{"compound": "gamma-Ti₃O₅", "system": "Ti 2p photoelectron line, reference: titanium, in space group 194", "method": "r2SCAN", "XPS chemical shift [eV]": 0.80, "final-state part of the XPS binding energy shift [eV]": -0.99}
{"compound": "gamma-TiAl", "space_group": "P4/mmm, no. 123", "system": "Ti 2p photoelectron line, reference: titanium, in space group 194", "method": "r2SCAN", "XPS chemical shift [eV]": -0.27, "final-state part of the XPS binding energy shift [eV]": 0.09}